DFT results

Cu<sub>2</sub>O [#224], N substitutional on O paired with a Zn substitutional on Cu, charge 0, C3v symmetry, local vibrational mode: the 2nd highest of 2, 2-fold degenerate; r2SCAN meta-GGA (remark: its lab check passed, but had no case like this); harm. freq. 690 cm^-1; ν̃_harm (¹⁴N → ¹⁵N at the defect's N) 673 cm^-1
β-Si<sub>3</sub>N<sub>4</sub>(0001) surface terminated with 6.0 NH<sub>2</sub> and 6.0 NH per nm², band of the antisymmetric Hf-N stretch of NH2 bonded to Hf (2 modes per cell) at the reacting site before the step N-H* + N-Hf(NH2)3* → (N)2Hf(NH2)2* + NH3 (earlier: HfCl4 binds at N-H and loses Cl as HCl, then NH3 replaces the grafted group's Cl with NH2, releasing HCl (three times)), 1.5 nm² cell; r2SCAN+rVV10 (remark: such values missed their lab check in r2SCAN+rVV10; less sure, as it couples to atoms that were held); ω<sub>harm</sub> (intensity-weighted mean) 515 cm^-1
α-cristobalite SiO<sub>2</sub>(101) surface with 4.9 single silanol groups per nm², band of the O-H stretch of OH bonded to Ga and Hf (one mode per cell) at the reacting site after the step Hf-O-H* + GaMe3 → Hf-O-GaMe2* + CH4 (earlier: HfCl4 binds at O-H and loses Cl as HCl, then H2O replaces the grafted group's Cl with OH, releasing HCl (three times)), 1.6 nm² cell; rev-vdW-DF2 (remark: such values missed their lab check in r2SCAN+rVV10; the product may have lower forms); harm. freq. 3738 cm^-1
Si<sub>0.5</sub>Ge<sub>0.5</sub>(100) with every dimer's Si capped by OH and its Ge by H, the OH groups on alternate sides of the row, band of the umbrella of CH3 bonded to Si (3 modes per cell) at the reacting site after the step O-H* + SiMe3(NMe2) → O-SiMe3* + HNMe2, 1.2 nm² cell; DFT (PBEsol) (remark: one random arrangement of the alloy; the product may have lower forms); ω<sub>harm</sub> (intensity-weighted mean) 1198 cm^-1
OH-covered monoclinic HfO<sub>2</sub>(-111) (2.3 terminal OH nm⁻², 2.3 bridging OH nm⁻²), band of the torsion of OH bonded to Hf (mixed with the motion of the slab's own bonds; one mode per cell) at the reacting site before the step O-H* + TiCl4 → O-TiCl3* + HCl, 1.3 nm² cell; rev-vdW-DF2 (remark: such values missed their lab check in r2SCAN+rVV10; less sure, as it couples to atoms that were held); harm. freq. 544 cm^-1
hydroxylated α-Al2O3(0001), with 15.3 bridging OH per nm², band of the bend of OH bonded to two Al (mixed with the symmetric Mo-O stretch of O bonded to two Al and Mo; the 3rd highest in wavenumber of 3 such; 2 modes per cell) at the reacting site after the step O-H* + (O)2MoF4* → (O)3MoF3* + HF (earlier: MoF6 binds at O-H and loses F as HF, then the grafted group loses F as HF to another O-H), 1.4 nm² cell; rev-vdW-DF2 (remark: such values missed their lab check in r2SCAN+rVV10; the product may have lower forms); ω<sub>harm</sub> (intensity-weighted mean) 813 cm^-1
zinc blende InP [#216], Mg substitutional on In paired with a P-on-In antisite, charge +1, Cs symmetry, local vibrational mode: the 7th highest of 12 found about its light atoms, mostly of atoms other than the defect's P and Mg, in a phonon gap; r2SCAN meta-GGA (remark: its lab check passed, but had no case like this; further local modes may be missing); harm. freq. 259 cm^-1
Si(110) slab with H atoms on the remaining surface sites, gain peak (mostly the Si-H stretch of SiH bonded to three Si; the higher in wavenumber of 2 such) in the infrared difference spectrum (after less before, reacting groups only, field normal to the surface, 20 cm-1 line width) of the step GaCl3(g) → GaCl2* + Cl* (at two bonded surface atoms (bare Si and bare Si)), 1.3 nm² cell; r2SCAN+rVV10 (remark: the product may have lower forms); harm. freq. 2180 cm^-1